DFT results

ErTi2Ga4 intermetallic [I4/mmm, No. 139], (001) biaxial strain, ε = +1%
functional: SevenNet-0 (machine-learned potential)
ΔE vs. the undeformed cell: 1.113 meV/atom
half-trace of the in-plane stress tensor (compression negative): 0.977 GPa

Ti5Te4 (titanium telluride) [I4/m, No. 87], uniaxial strain ε = -1% along [110]
functional: PET-MAD-S 1.6 (machine-learned potential)
ΔE vs. the undeformed cell: 0.689 meV/atom
uniaxial tensile stress (negative in compression): -1.064 GPa

In6WO12 (indium tungsten oxide) [R-3, No. 148], +1.5% (11-20) biaxial strain, out-of-plane dimension fixed
functional: PET-MAD-S 1.6 (machine-learned potential)
ΔE vs. the undeformed cell: 6.489 meV/atom
half-trace of the in-plane stress tensor (compression negative): 5.434 GPa

Zn6STe5 [P3m1, No. 156], (10-10) biaxial strain, ε = +3%
functional: Stillinger-Weber (force field)
ΔE vs. the undeformed cell: 14.21 meV/atom
half-trace of the in-plane stress tensor (compression negative): 2.783 GPa

Co3CuSe4S4 [C2/m, No. 12], applied [010]–[100] shear of +1.5%
functional: PET-MAD-S 1.6 (machine-learned potential)
ΔE vs. the undeformed cell: 0.338 meV/atom
shearing stress (τ): 0.388 GPa

ordered CdGe0.5Si0.5N2 [I-42m, No. 121], +3% (001) biaxial strain, out-of-plane dimension fixed
functional: GGA-PBEsol
ΔE vs. the undeformed cell: 23.35 meV/atom
half-trace of the in-plane stress tensor (compression negative): 10.01 GPa

NaRhF6 [R-3], -0.5% biaxial strain in the (0001) plane
functional: r²SCAN
remark: doubtful: the cell may not be fully relaxed
ΔE vs. the undeformed cell: 0.223 meV/atom

Pt4Ni5 intermetallic [I4/mmm, No. 139], (001) biaxial strain, ε = +0.8%
functional: SevenNet-l3i5 (machine-learned potential)
ΔE vs. the undeformed cell: 1.161 meV/atom
half-trace of the in-plane stress tensor (compression negative): 1.755 GPa

Pb2ZnO2Cl2 [C2/m, No. 12], (001) biaxial strain, ε = +1.5%
functional: rev-vdW-DF2
ΔE vs. the undeformed cell: 2.485 meV/atom
half-trace of the in-plane stress tensor (compression negative): 1.402 GPa

Sc2CuC2 [C2/m], -3% uniaxial strain along [001]
functional: PET-OMat-S (machine-learned potential)
remark: doubtful: it relaxed to a cell whose proportions differ from the given one's by over 8%
ΔE vs. the undeformed cell: 3.484 meV/atom
uniaxial tensile stress (negative in compression): -2.880 GPa

Ir3Si [I4/mcm], -3% biaxial strain in the (110) plane
functional: PET-MAD-S 1.6 (machine-learned potential)
ΔE vs. the undeformed cell: 43.30 meV/atom
half-trace of the in-plane stress tensor (compression negative): -17.34 GPa

MgTi2O4 (magnesium titanium oxide) [Cmcm, No. 63], +3% (001) biaxial strain, out-of-plane dimension fixed
functional: PET-OMAD-S (machine-learned potential)
ΔE vs. the undeformed cell: 23.87 meV/atom
half-trace of the in-plane stress tensor (compression negative): 12.31 GPa

tellurium (Te) [P3121, No. 152], uniaxial strain ε = -1.2% along [0001]
functional: TPSSh
ΔE vs. the undeformed cell: 0.534 meV/atom
uniaxial tensile stress (negative in compression): -0.423 GPa

Mg2VO3 (magnesium vanadium oxide) [Immm, No. 71], uniaxial strain ε = -1% along [010]
functional: PET-OMat-S+D3(BJ) (machine-learned potential)
ΔE vs. the undeformed cell: 0.937 meV/atom
uniaxial tensile stress (negative in compression): -3.236 GPa

ordered Cd0.5Zn0.5O [P3m1, No. 156], uniaxial strain ε = +0.5% along [1-100]
functional: r²SCAN
ΔE vs. the undeformed cell: 0.076 meV/atom
uniaxial tensile stress (negative in compression): 0.361 GPa

CH7N7O4 [Pc, No. 7], (001) biaxial strain, ε = +1.5%
functional: rVV10
ΔE vs. the undeformed cell: 0.213 meV/atom
half-trace of the in-plane stress tensor (compression negative): 0.245 GPa

TiFe3Al2 intermetallic [P4/mmm, No. 123], (001) biaxial strain, ε = -2.4%
functional: EAM (force field)
remark: doubtful: it relaxed to a cell whose proportions differ from the given one's by over 8%
ΔE vs. the undeformed cell: -2.852 meV/atom
half-trace of the in-plane stress tensor (compression negative): 3.968 GPa

La2NiAl4Ge2 (lanthanum nickel aluminum germanide) [I4/mmm, No. 139], (100) biaxial strain, ε = +1.2%
functional: PET-OMat-S (machine-learned potential)
ΔE vs. the undeformed cell: 2.692 meV/atom
half-trace of the in-plane stress tensor (compression negative): 1.804 GPa

Ga4Al3N3As4 [Imm2], +1% biaxial strain in the (010) plane
functional: r²SCAN
ΔE vs. the undeformed cell: 2.224 meV/atom
half-trace of the in-plane stress tensor (compression negative): 2.098 GPa

trigonal potassium fluorogermanate, (0001) biaxial strain, ε = +2.4%
functional: vdW-DF-cx
ΔE vs. the undeformed cell: 3.663 meV/atom
half-trace of the in-plane stress tensor (compression negative): 1.570 GPa

In4Ga2Te3Se3 [P3m1, No. 156], (0001) biaxial strain, ε = -2.4%
functional: rev-vdW-DF2
ΔE vs. the undeformed cell: 8.915 meV/atom
half-trace of the in-plane stress tensor (compression negative): -1.883 GPa

delafossite copper gallium oxide, uniaxial strain ε = -0.75% along [11-20]
functional: r²SCAN
ΔE vs. the undeformed cell: 0.473 meV/atom
uniaxial tensile stress (negative in compression): -1.645 GPa

Y2C electride [R-3m], +2.25% shear strain between [11-20] and [0001]
functional: PET-MAD-S 1.6 (machine-learned potential)
ΔE vs. the undeformed cell: 0.287 meV/atom
shearing stress (τ): 0.205 GPa

LaYAl2O6 [Imm2], +1.6% uniaxial strain along [100], other dimensions held
functional: GGA-PBEsol
ΔE vs. the undeformed cell: 2.818 meV/atom
uniaxial tensile stress (negative in compression): 5.722 GPa

ZrMoSi (zirconium molybdenum silicide) [Pnma, No. 62], (001) biaxial strain, ε = -0.75%
functional: PET-OMat-S (machine-learned potential)
ΔE vs. the undeformed cell: 2.122 meV/atom
half-trace of the in-plane stress tensor (compression negative): -2.688 GPa

zincblende cadmium telluride, applied [001]–[110] shear of +4.5%
functional: MACE-MPA-0+D3(BJ) (machine-learned potential)
ΔE vs. the undeformed cell: 3.838 meV/atom
shearing stress (τ): 0.780 GPa

TaNb2Mo3 intermetallic [P2/m, No. 10], (001) biaxial strain, ε = -0.5%
functional: PET-MAD-S 1.6 (machine-learned potential)
ΔE vs. the undeformed cell: 0.551 meV/atom
half-trace of the in-plane stress tensor (compression negative): -1.060 GPa

TiMnCo4 [F-43m], +1.5% biaxial strain in the (001) plane
functional: GGA-PBEsol
ΔE vs. the undeformed cell: 4.396 meV/atom
half-trace of the in-plane stress tensor (compression negative): 3.944 GPa

Ti3SnO8 [P2], -0.75% uniaxial strain along [100]
functional: rigid-ion Morse (force field)
ΔE vs. the undeformed cell: 0.466 meV/atom
uniaxial tensile stress (negative in compression): -1.835 GPa

LaHfSbO6 [P312, No. 149], +1% (11-20) biaxial strain, out-of-plane dimension fixed
functional: SevenNet-0 (machine-learned potential)
ΔE vs. the undeformed cell: 2.441 meV/atom
half-trace of the in-plane stress tensor (compression negative): 2.616 GPa

antifluorite magnesium silicide, uniaxial strain ε = +0.8% along [111]
functional: PET-MAD-S 1.6 (machine-learned potential)
ΔE vs. the undeformed cell: 0.501 meV/atom
uniaxial tensile stress (negative in compression): 0.914 GPa

ordered Hf0.25Zr0.75N [C2/m, No. 12], uniaxial strain ε = -1.5% along [100]
functional: SevenNet-l3i5 (machine-learned potential)
ΔE vs. the undeformed cell: 2.185 meV/atom
uniaxial tensile stress (negative in compression): -3.836 GPa